Task: estimate the r2SCAN meta-GGA result for chalcopyrite InGaP2 in I-42d.
Answer: shallow-donor binding energy in the hydrogenic effective-mass approximation 9.6 meV, hydrogenic donor radius 61.2 Å and static relative permittivity εr screening a point charge 12.2

Task: estimate the DFT-LDA result for In₂WO₆ in P4₂/mnm.
Answer: shallow-donor binding energy in the hydrogenic effective-mass approximation 15.5 meV, hydrogenic donor radius 17.5 Å, hydrogenic acceptor level depth EA − EV 64.9 meV, acceptor Bohr radius 4.3 Å and static relative permittivity εr screening a point charge 26.2

Q: What does r2SCAN+rVV10 give for CdZnIn₄Se₄S₄ in F-43m?
A: The shallow-donor binding energy in the hydrogenic effective-mass approximation is 8.5 meV, the hydrogenic donor radius is 62.7 Å and the static relative permittivity εr screening a point charge is 13.4.

Q: What does r2SCAN meta-GGA give for KHg₄InGa₄Se₆S₆ in P1?
A: The shallow-donor binding energy in the hydrogenic effective-mass approximation is 13.62 meV, the hydrogenic donor radius is 35.9 Å and the static relative permittivity εr screening a point charge is 14.7.

Task: estimate the r2SCAN+rVV10 result for BaCaMgTe₃ in Cmcm.
Answer: shallow-donor binding energy in the hydrogenic effective-mass approximation 55.2 meV, hydrogenic donor radius 11.3 Å and static relative permittivity εr screening a point charge 11.9

Q: What does r2SCAN+rVV10 give for Ga₂Al₂GeSb₂Te in P2₁2₁2?
A: The shallow-donor binding energy in the hydrogenic effective-mass approximation is 12.1 meV, the hydrogenic donor radius is 42.2 Å and the static relative permittivity εr screening a point charge is 14.0.

Q: What does r2SCAN+rVV10 give for Sr₅Cd₁₂SnAs₁₂ in P-31m?
A: The shallow-donor binding energy in the hydrogenic effective-mass approximation is 2.6 meV, the hydrogenic donor radius is 56.4 Å and the static relative permittivity εr screening a point charge is 43.6.

Task: estimate the r2SCAN meta-GGA result for Zn₁₅In₂O₁₈ in Amm2.
Answer: shallow-donor binding energy in the hydrogenic effective-mass approximation 9.2 meV, hydrogenic donor radius 41.2 Å and static relative permittivity εr screening a point charge 19.6

Task: estimate the r2SCAN meta-GGA result for Li₂AcInSe₄ in Ama2.
Answer: shallow-donor binding energy in the hydrogenic effective-mass approximation 76.6 meV, hydrogenic donor radius 7.5 Å and static relative permittivity εr screening a point charge 13.2

Task: estimate the r2SCAN meta-GGA result for NaSrBO3 in P21/c.
Answer: shallow-donor binding energy in the hydrogenic effective-mass approximation 159.14 meV, hydrogenic donor radius 5.4 Å and static relative permittivity εr screening a point charge 9.1

Task: estimate the r2SCAN+D4 result for Bi₂SeS₂ in P2₁/m.
Answer: shallow-donor binding energy in the hydrogenic effective-mass approximation 2.1 meV, hydrogenic donor radius 69.4 Å and static relative permittivity εr screening a point charge 50.8

Q: What does r2SCAN meta-GGA give for Ag₄HgCdGe₂S₈ in P-4?
A: The shallow-donor binding energy in the hydrogenic effective-mass approximation is 16.8 meV, the hydrogenic donor radius is 37.5 Å and the static relative permittivity εr screening a point charge is 11.4.

Q: What does r2SCAN+rVV10 give for Na2GaAlTe4 in I-42m?
A: The shallow-donor binding energy in the hydrogenic effective-mass approximation is 18.8 meV, the hydrogenic donor radius is 25.5 Å and the static relative permittivity εr screening a point charge is 15.1.

Task: estimate the r2SCAN meta-GGA result for Ba₂SrTeO₆ in R-3.
Answer: shallow-donor binding energy in the hydrogenic effective-mass approximation 39.68 meV, hydrogenic donor radius 11.2 Å and static relative permittivity εr screening a point charge 16.4

Q: What does r2SCAN+rVV10 give for CdZn₃Ga₄Sb₄Te₄ in Pm?
A: The shallow-donor binding energy in the hydrogenic effective-mass approximation is 5.0 meV, the hydrogenic donor radius is 108.9 Å and the static relative permittivity εr screening a point charge is 13.1.

Q: What does r2SCAN meta-GGA give for Lu3Sc2Ga3O12 in Ia-3d?
A: The shallow-donor binding energy in the hydrogenic effective-mass approximation is 27.42 meV, the hydrogenic donor radius is 16.1 Å and the static relative permittivity εr screening a point charge is 16.2.

Task: estimate the r2SCAN+rVV10 result for HgZn₃Ga₄As₄Te₄ in Pm.
Answer: shallow-donor binding energy in the hydrogenic effective-mass approximation 4.4 meV, hydrogenic donor radius 119.8 Å and static relative permittivity εr screening a point charge 13.7

Q: What does r2SCAN meta-GGA give for Cd₂InGaGe₂N₆ in P2₁?
A: The shallow-donor binding energy in the hydrogenic effective-mass approximation is 14.3 meV, the hydrogenic donor radius is 43.8 Å and the static relative permittivity εr screening a point charge is 11.5.

Task: estimate the r2SCAN meta-GGA result for CuGaGe₂N₄ in I-4.
Answer: shallow-donor binding energy in the hydrogenic effective-mass approximation 19.0 meV, hydrogenic donor radius 33.5 Å and static relative permittivity εr screening a point charge 11.3

Task: estimate the r2SCAN meta-GGA result for garnet-type La₃Lu₂Ga₃O₁₂.
Answer: shallow-donor binding energy in the hydrogenic effective-mass approximation 36.85 meV, hydrogenic donor radius 12.9 Å and static relative permittivity εr screening a point charge 15.0

Task: estimate the r2SCAN+rVV10 result for HgCd₃Te₄ in P-43m.
Answer: shallow-donor binding energy in the hydrogenic effective-mass approximation 5.0 meV, hydrogenic donor radius 110.0 Å and static relative permittivity εr screening a point charge 13.2

Q: What does r2SCAN+rVV10 give for HgAl₂GeAs₄ in I-42m?
A: The shallow-donor binding energy in the hydrogenic effective-mass approximation is 5.0 meV, the hydrogenic donor radius is 98.7 Å and the static relative permittivity εr screening a point charge is 14.4.

Q: What does r2SCAN+rVV10 give for In₄Al₅Sb₉ in I-4m2?
A: The shallow-donor binding energy in the hydrogenic effective-mass approximation is 5.8 meV, the hydrogenic donor radius is 93.6 Å and the static relative permittivity εr screening a point charge is 13.4.

Task: estimate the r2SCAN+rVV10 result for HgZnGa₃As₃Se₂ in R3m.
Answer: shallow-donor binding energy in the hydrogenic effective-mass approximation 3.2 meV, hydrogenic donor radius 154.4 Å and static relative permittivity εr screening a point charge 14.4